DFT results

We ran r2SCAN ΔSCF on r2SCAN+rVV10 geometries on an Al atom (in CH3AlCl; bonded to C and Cl, and to 2 O of the surface) of reacted AlMe2Cl (split into CH3AlCl (on Ga and O) and CH3 (on Ga)) on pristine β-Ga2O3(010) (0.73 nm⁻² coverage) (remark: its lab check passed, but had no case like this; the surface is metastable, as it has a lower form; its calibration, in a metal, may not carry over; other products may be lower) and found that its binding energy E_b of the aluminum 2p3/2 level with respect to the vacuum level of the surface without adsorbates (calibrated to one measured line) is 80.05 eV.
We ran PBE0-D3(BJ)/SMD//B3LYP-D4 on the aqueous cleavage of the Ge-H bond of GeH2(GeH3)-H (a cluster model of germanium) by water (helped by H3PO4) (3 further explicit waters, etchant at 1 mol/L, direct path with no adduct) (remark: this method missed its lab check; ωB97M-V's barriers for Ge and SiGe are far above those from measured etch rates) and found that its effective activation Gibbs energy at 25 °C (maximum rise above the lowest preceding minimum, reactants included) is 146.7 kJ/mol and its decadic logarithm of the Eyring–Polanyi rate per bond in s⁻¹ at 25 °C with etchant at 1 mol dm⁻³ is -12.9.
We ran rev-vdW-DF2 on Si2H6 adsorbed on Cl-precovered (8.9 nm⁻²) Si-terminated Mo3Si(110) (in-plane cell area 1.35 nm²) (remark: an adsorbed state may be short-lived) and found that its q_Bader(ads) is 0.02 e, its adsorption-induced work function change is -0.05 eV and its highest harmonic wavenumber of the adsorbate is 2170 1/cm.
We ran rev-vdW-DF2 on the band of the umbrella of CH3 bonded to Si (3 modes per cell) at the reacting site after the step SiMe3Cl → SiMe3* + Cl* on HfO2(-111) (monoclinic, clean surface) (in-plane cell area of 1.3 nm²) (remark: such values missed their lab check in r2SCAN+rVV10; the product may have lower forms) and found that its intensity-weighted harmonic frequency ΣI_iω_i/ΣI_i is 1235 1/cm.
When the TiSi2(131) surface step SiCl2F(ad) → SiCl2(ad) + F(ad) (Strukturbericht C54, Si/Ti-terminated, cell edges a < b < c) is calculated with harmonic transition-state theory on rev-vdW-DF2 (remark: this method missed its lab check on barriers; no saddle, as the path falls straight to the products; further bonds break past the saddle), the log10(k_f/s⁻¹) at 200 °C is 10.7, the log10(k_f/s⁻¹) at 300 °C is 11.1, the log10(k_f/s⁻¹) at 400 °C is 11.3 and the log10 of the site-normalized backward rate constant in s⁻¹ at unit coverages, 300 °C is 3.9.
We ran r2SCAN+rVV10 on W(NtBu)2(NMe2)2 adsorbed on bare MgO(100) (undissociated, 0.57 molecules/nm²) and found that its shortest N-Mg bond length between adsorbate and surface is 2.18 Å, its shortest W-O bond length between adsorbate and surface is 2.12 Å, its largest W-N bond length change upon adsorption is 0.165 Å, its largest C-N bond length change upon adsorption is 0.031 Å and its largest C-H bond length change upon adsorption is 0.013 Å.
When an O atom (bonded to 3 In at 2.03 to 2.13 Å) in amorphous oxide with a metal composition of In:Ga:Zn = 3:1:1 (no defects, quench #7) is calculated with DFT (r2SCAN) (remark: such values missed their lab check; a learned potential made the glass), the ¹⁷O NMR quadrupolar coupling parameter C_Q is 4.68 MHz and the electric-field-gradient (EFG) asymmetry η is 0.31.
We ran PBEsol ΔSCF on r2SCAN+rVV10 geometries on an O atom (in C5H7O2; bonded to C, and to Si of the surface; one of 2 alike) of reacted acetylacetone (enol) (split into C5H7O2 (on Si) and H (on Si)) on Si(111)-2×2 with adatoms plus rest atoms, clean (0.65 nm⁻² coverage) (remark: not checked against measurements; the real surface's full reconstruction is left out; other products may be lower; less sure, as electrons probably drifted into a level that the hole pulls down) and found that its O 1s XPS chemical shift from O bound to C in gas-phase acetylacetone (Hacac) is 0.25 eV.
When EtOH adsorbed on GaN(0001), with three Cl for every four top Ga atoms (undissociated, 0.95 molecules/nm²) is calculated with r2SCAN+rVV10 (remark: the slab has an unscreened polarization field; a bond of the surface opens), the surface distortion energy is 1.44 eV, the adsorbate deformation energy is 0.11 eV, the interaction energy between the distorted adsorbate and distorted surface is -2.37 eV and the nonlocal correlation contribution to the adsorption energy (dispersion) is -0.28 eV.
We ran HSE06+D3(BJ) on H_i near the a-SiO2/1L-MoS2 interface (0.4 Å from interface 2 on the monolayer MoS2 side, q = +1: bonded to 1 O, q = -1: bonded to 1 S) (remark: one site in one model; this method missed its lab check) and found that its isotropic HFCC (95Mo) of the atom with the largest spin population, charge state 0 is 41.8 MHz.
When an ordered monolayer of the amine C4H11N (R-NH2 → RNH2*, R = butyl) on pristine NiAl(110) is calculated with BEEF-vdW on rev-vdW-DF2 geometries (remark: not checked against measurements; a small difference, which magnifies errors), the differential reaction energy per molecule from 3.46 to 4.33 molecules/nm² (negative = favorable) is -0.4 eV.
When an O atom (bonded to 2 Ga and 1 Zn; 3.17 Å from the defect) at interstitial H (charge +1; as a hydroxyl; nearest metals Ga at 2.4 Å, In at 2.6 Å, Zn at 2.7 Å, Ga at 2.9 Å and Zn at 3.4 Å) in a-InGaZnO4 (low density, 5.24 g/cc) is calculated with DFT (r2SCAN) (remark: such values missed their lab check; a learned potential made the glass), the ¹⁷O NMR quadrupolar coupling parameter C_Q is 4.92 MHz and the electric-field-gradient (EFG) asymmetry η is 0.53.
We ran DFT (PBEsol) on a free-standing 1.47 nm diameter [111] nanowire of CoAl (Pm-3m) (74 atoms per repeat, as Al37Co37, 300 K, current along the wire, by projection on atomic spheres) (remark: functionals differ widely on its moments; the k-mesh may miscount a channel) and found that its ballistic conductance projected onto the under-coordinated atoms, normalised to the total is 65.0 %.
We ran r2SCAN+rVV10//rev-vdW-DF2 on the reaction Ru(cymene)(chd)* → Ru(cymene)* + chd* on Ru(10-15) precovered with 11.8 H per nm² (1.69 nm² cell, chd: 1,3-cyclohexadiene, cymene: p-cymene) (remark: the same calculation in rev-vdW-DF2 missed its lab check on clean surfaces' barriers; the barrier may be far too high, as the path may not begin at the reactant's lowest pose) and found that its transition-state energy referenced to the vapour-phase reactant is -3.89 eV and its transition-state energy relative to that on the clean surface, both referenced to the gas phase is 1.97 eV.
When the fourth transition state in the aqueous cleavage of the Ge-O bond of GeF3-OSi(OH)3 (a cluster model of a silicate of Ge) by H3PO4 (3 further explicit waters, etchant at 1 mol/L, associative path; at this point: H transfer) is calculated with ωB97M-V/SMD//B3LYP-D4, the Ge-O Wiberg bond order (bond to the leaving group) is 0.43, the intrinsic atomic orbital (IAO) charge on the Ge center is 1.84 e and the IAO charge on the leaving O is -0.89 e.
We ran HSE06 ΔSCF on r2SCAN geometries on the Te-C pair (Te_As–C_As) in CuAu-type In0.5Ga0.5As (In and Ga in alternate (001) planes (the real alloy is mostly random), charge 0, atom: C with 2 Ga at 2.00 to 2.03 Å and 2 In at 2.26 Å, part of the defect) (remark: such values missed their lab check; one k-point can split like atoms by about 0.3 eV) and found that its C 1s core-level binding energy shift relative to substitutional C on the As site in charge state -1 is 0.24 eV.
When Si–H bond scission by HF(aq) in the Si(SiH3)3–H cluster model of Si (no added explicit waters, c(etchant) = 1 mol dm⁻³, adduct-free direct pathway) is calculated with PBE0-D3(BJ)/SMD//B3LYP-D4 (remark: this method missed its lab check), the ΔG of the reactant complex vs. separated reactants (25 °C) is 14.9 kJ/mol, the free energy change at 25 °C from the separate reactants to the transition state for Si-F bond making, Si-H bond breaking and H transfer is 174.8 kJ/mol and the Gibbs free energy of the product complex relative to the separated reactants at 25 °C is -46.5 kJ/mol.
When an O atom (neighbours Ga at 1.82 Å (which has 3 O), Zn at 2.00 Å (4 O), In at 2.11 Å (5 O); 2.86 Å from the defect) at an O vacancy holding one H (charge 0; as H on metal; the missing O was bonded to 1 In, 2 Ga and 1 Zn; nearest metals Ga at 1.9 Å, Zn at 2.1 Å, Ga at 2.5 Å, In at 2.7 Å and Ga at 3.3 Å) in amorphous In-Ga-Zn oxide (In:Ga:Zn = 2:3:1) is calculated with LAK on r2SCAN geometries (remark: a learned potential made the glass; it may ionize in a larger cell; this form is never the stable one in HSE06), the s-orbital spin population in the atom's PAW sphere is 0.006 electrons and the p component of the local spin magnetization in the PAW sphere is 0.038 electrons.
We ran DFT (r2SCAN) on P42/nmc tetragonal HfO2:(V,N), V on 12.5% of cation sites, N on 6.25% of anion sites (σ = 0, single SQS configuration, Hf28V4O60N4) (remark: not checked against measurements; the tetragonal cell is distorted, and is tetragonal only on average) and found that its ⟨ε_∞⟩ is 5.13.
We ran DFT (PBEsol) on (In + Mo)-doped rutile TiO2 (16-f.u. cell, Ti sites substituted with 2 In and 1 Mo) (energetically most favorable arrangement found, stress-free (P1), referred to the ideal rutile cell with a ≤ b) (remark: the same calculation in r2SCAN+rVV10 missed its lab check; the rutile cell can't hold a distortion that may lower it; undoped rutile TiO2 comes out much too soft) and found that its ω_soft (E ∥ a) is 81 1/cm, its soft-mode frequency ω_s in the b direction is 125 1/cm, its polar soft-mode frequency ω_SM along c is 64 1/cm, its soft-mode share of the a-axis lattice permittivity is 0.14, its soft-mode fraction of the ionic dielectric constant along b is 0.18 and its soft-mode dielectric strength normalised to the sum over all polar phonons (E ∥ c) is 0.18.
When an O vacancy near the interface of HfO2/SiO2 on the Si(001) substrate (0.8 Å inside a-SiO2, from interface 3, the second interface of SiO2 with HfO2, site with 2 Hf + 1 Si neighbours) is calculated with hybrid DFT (HSE06) (remark: one site in one model; a metastable level; not converged with the cell's size; this method missed its lab check), the (+2/+1) charge transition level above the Si VBM is 0.51 eV, the E_c − E(+2/+1), Si is 0.62 eV, the thermodynamic charge-state transition energy (+2/+1) measured from the valence band top of amorphous HfO2 is 3.72 eV, the (+2/+1) charge transition level below the CBM of amorphous HfO2 is 1.83 eV, the thermodynamic charge-state transition energy (+2/+1) measured from the valence band top of amorphous SiO2 is 4.35 eV and the (+2/+1) charge transition level below the CBM of amorphous SiO2 is 3.12 eV.
When substitutional Zn on the B site in zincblende boron nitride (charge +1, spin 1, about C3v symmetry, nucleus: N with 4 B at 1.56 to 1.57 Å, 2.39 Å from the atom with the most spin, mean of 6 alike) is calculated with hybrid DFT (HSE06), the integrated p spin density inside the atomic PAW sphere is 0.043 electrons.
When Al(hfac)Cl2 adsorbed on Al/Cu-terminated θ-CuAl2(101) (hfac: hexafluoroacetylacetonate) is calculated with r2SCAN+rVV10//rev-vdW-DF2 (remark: the same calculation in rev-vdW-DF2 missed its lab check on binding energies; the surface itself rearranges), the harmonic Gibbs free energy of adsorption at 10 Pa and 200 °C is -0.30 eV, the harmonic Gibbs free energy of adsorption at 10 Pa and 300 °C is 0.00 eV and the harmonic Gibbs free energy of adsorption at 10 Pa and 400 °C is 0.29 eV.
We ran B3LYP-D4/C-PCM on the second intermediate in the aqueous cleavage of the Si-C bond of Si(OH)3-CH2Si(OH)3 (a cluster model of SiC or SiCO) by acid hydrolysis with H3O⁺ (3 further explicit waters, etchant at 1 mol/L, dissociative path; at this point: with the bond broken and nothing in its place) and found that its d(Si–C) for the bond to the leaving group is 6.331 Å.